Formula, Symmetry, Case, Method, Remark, Substitution energy E_sub [eV]
In5N3P2, Cm, "Hg substituting for In (site 3 of 5), 1 in 15", AM05, doubtful: it includes the strain energy of another functional's geometry, 0.8